Calculated properties

RPBE//rev-vdW-DF2 predicts that the reaction CCHCCHCHO* → CCHCCHCO* + H* on Ru(0001) has a reaction barrier measured from the adsorbed reactant of 0.24 eV.